Simulation summary

With hybrid DFT (HSE06), we obtain for interstitial Si in 3C-SiC (space group F-43m) (3C polytype, charge +2, spin 1, about C3v symmetry, nucleus: Si with 4 C at 1.81 to 2.00 Å and 1 Si at 2.40 Å, 2.4 Å from the atom with the most spin, mean of 3 alike) (remark: the ground state is unsure; the cell is far too small for this state; the isotropic part lacks core polarization) an isotropic ²⁹Si hyperfine coupling a of -4.27 MHz and an axial ²⁹Si hyperfine coupling b (A∥ = a + 2b) of -1.78 MHz.